{"formula": "Ge DB backed by three Ge atoms near the Ge(001)/GeO2 interface", "case": "1.4 Å into the Ge from interface 2", "xc": "DFT-r2SCAN", "remark": "one site in one model; one charge is only metastable; the same calculation in HSE06 failed its lab check on Si and SiC", "transition level above valence band of Ge (+1/0) [eV]": -0.46, "transition level above valence band of Ge (0/-1) [eV]": -0.07}
{"formula": "5-layer stack of WS2 in AbA BcB CaC AcA BaB stacking", "case": "sites lettered from the bottom, anions in capitals", "xc": "DFT (LDA)", "remark": "not checked against measurements", "lattice constant (fixed at the lone layer's) [Å]": 3.131, "electrostatic potential step (vacuum above minus below) [mV]": -78.4, "out-of-plane 2D polarization (positive upward) [pC/m]": -0.694}
{"formula": "unsupported (011) nanosheet comprising 8 cationic layers of m-ZrO2 (P21/c)", "case": "with 1 HCl taken up on each face per 38 Å² cell", "xc": "PBEsol on r2SCAN+rVV10 geometries", "remark": "not checked against measurements; sensitive to the arrangement of H", "magnitude of the difference between its faces' vacuum levels [eV]": 0.00}
{"formula": "c-In2O3", "case": "Mg_In-F_O associate, in its lowest form at each charge", "xc": "DFT-HSE06", "remark": "not checked against measurements", "relaxation volume (charge +1, Fermi level at the valence band top) [Å³]": -1.5, "relaxation volume (charge +1, Fermi level at the conduction band bottom) [Å³]": 4.5}
{"formula": "Zn substituting for Al at the (112)[1-10] symmetric tilt grain boundary in θ-CuAl2", "case": "one solute atom per 0.83 nm²", "xc": "DFT-r2SCAN", "remark": "not checked against measurements", "segregation energy from a substitutional site in bulk CuAl2 (negative if bound) (most stable site) [eV]": -0.32}
{"formula": "nitrogen incorporated in place of oxygen in an amorphous In-Zn-O network (In-to-Zn ratio of 5 to 1)", "case": "at an O site originally bonded to Zn at 1.97 Å, Zn at 2.01 Å, In at 2.16 Å, In at 2.18 Å, Fermi level at the conduction band minimum, against ½N2 and ½O2", "xc": "DD-PBE0", "remark": "a learned potential made the glass; not checked against measurements, and a related check on crystals missed; one site in one model", "formation energy (charge +1) [eV]": 5.32, "formation energy (charge -1) [eV]": 4.12}
{"formula": "Si-Si bond oxidation by H2O2 in water (silicon cluster model Si(OH)3-SiH3)", "case": "2 further explicit waters, etchant at 1 mol/L, multistep oxidation", "xc": "PBE0-D3(BJ)/SMD//B3LYP-D4", "remark": "this method missed its lab check; the change with temperature is unreliable", "log10 of the Eyring rate per bond in s⁻¹ (80 °C, 1 mol/L of etchant)": -0.2}
{"formula": "surface reaction cyclo[C(CC)CCHCHCHCH](ads) → cyclo[C(CC)CCCHCHCH](ads) + H(ads) on Ru(10-15)", "xc": "harmonic transition-state theory on RPBE//rev-vdW-DF2", "log10 of the forward rate constant in s⁻¹ (200 °C)": 7.3, "log10 of the forward rate constant in s⁻¹ (300 °C)": 8.4, "log10 of the forward rate constant in s⁻¹ (400 °C)": 9.1, "log10 of the backward rate constant in s⁻¹ (300 °C, per site at unit coverages)": 7.4}
{"formula": "an isolated pair of neutral F and Rb atoms", "case": "lowest electronic state found, classical scattering by the repulsive part of the potential, by centre-of-mass energy", "xc": "scalar-relativistic Hartree-Fock", "remark": "not checked against measurements", "momentum-transfer cross section (at 100 eV) [Å²]": 2.80, "momentum-transfer cross section (at 300 eV) [Å²]": 1.67, "momentum-transfer cross section (at 1000 eV) [Å²]": 0.814, "momentum-transfer cross section (at 3000 eV) [Å²]": 0.363}
{"formula": "beta-Si3N4", "sg": "P63/m", "case": "Si on N's site next to a vacancy of N, on the N site with 3 Si neighbours at a mean 1.74 Å and the N site with 3 Si neighbours at a mean 1.74 Å, net spin 1 μB at charge -1 and 0 μB at charge -2", "xc": "r2SCAN + one-dimensional multiphonon theory with HSE06 coupling", "remark": "one charge is never the lowest (negative U); depends on where the coupling is taken; such values missed their lab check badly, and real capture can be far faster", "direct multiphonon capture cross-section at 300 K (electron capture at charge -1) [cm²]": 1e-21}
{"formula": "gas-phase ligand exchange TiCpCl3 + Al(CH3)3 → Ti(CH3)CpCl2 + Al(CH3)2Cl", "xc": "ωB97M-V//ωB97X-D3(BJ)", "Eckart tunneling factor at the highest transition state (100 °C)": 0.99, "Eckart tunneling factor at the highest transition state (200 °C)": 0.99, "Eckart tunneling factor at the highest transition state (300 °C)": 0.99, "Eckart tunneling factor at the highest transition state (400 °C)": 0.99}
{"formula": "amorphous SiO2 surface bearing 4.1 OH groups per nm²", "case": "reaction O-[C4H12NSi]* + MoOCl4 → O-MoCl4(O[C4H12NSi])* at a full inhibitor layer of bis(dimethylamino)dimethylsilane (bound by SiMe2(NMe2)2 + H* → SiC4H12N* + C2H7N; 2.1 per nm²), less one molecule per cell,, 1.45 nm² cell, gas at 10 Pa", "xc": "transition-state theory on rev-vdW-DF2//r2SCAN+rVV10", "remark": "not checked against measurements; one patch of a glass that a learned potential made; the adsorbed precursor is ionized, so this holds only at about one per cell; the reference layer relaxed to a lower form; the slab has a lower form; with estimated vibrations", "log10 of the rate constant of the reaction from the adsorbed state in s⁻¹ (400 °C)": -3.3}
{"formula": "HfOF2 in the amorphous phase", "case": "reaction Hf* + F* + Hhfac(g) → Hf(hfac)* + HF(g) at a top Hf atom (originally bonded to 6 F), 1.39 nm² cell", "xc": "RPBE//r2SCAN+rVV10", "remark": "not checked against measurements; a state may be metastable; one site of one small amorphous model", "reaction energy of the ligand's uptake [eV]": 0.37}
{"formula": "CH2/Si(100)-(2×1) with OH and H on opposite ends of each dimer and every OH on the same side of the row", "case": "coverage 0.85 per nm², reacted: its C on 2 Si, inserted into a surface bond, and in the surface 1 Si-Si bond opened", "xc": "HSE06-D3//r2SCAN+rVV10", "remark": "not checked against measurements; other products may be lower", "reactive adsorption energy from the gas (negative if exothermic) [eV]": -5.03}
{"formula": "gas-phase DEA reaction BF(NH2)2 + e⁻ → B(NH2)2⁻ + F", "xc": "CCSD(T)//ωB97X-D3(BJ)", "remark": "not checked against measurements", "thermochemical threshold energy at 0 K [eV]": 7.07}
{"formula": "bilayer of GaSe-type In2SSe (S-In-In-Se from the bottom) on InSe in AbbA CaaC stacking", "case": "sites lettered from the bottom, anions in capitals, strained to a common lattice", "xc": "DFT (LDA)", "remark": "not checked against measurements", "calculated band gap [eV]": 1.13}